A Si dangling bond (backed by three Si, a centre of the Pb family) near the interface of SiO2 on Si(001) (0.9 Å into the Si from interface 1, total charge 0, reaction: Si-Cl + H2O → Si-OH + HCl) was studied in r²SCAN+rVV10 (remark: one path at one site in one model; not checked against measurements), where its forward barrier height equals 1.53 eV.

Within r²SCAN+rVV10, a Ge3≡Ge• dangling bond near the GeO₂/Ge(111) interface (1.0 Å into the Ge from interface 1, total charge 0, reaction: Ge• + H2 → Ge-H + H) (remark: one path at one site in one model; the released atom ends up bonded, not free; may include a change elsewhere in the stack; the reactants have a lower arrangement; not checked against measurements) is found to have a forward barrier height of 0.95 eV and an energy change of the reaction (products minus reactants) of 0.12 eV.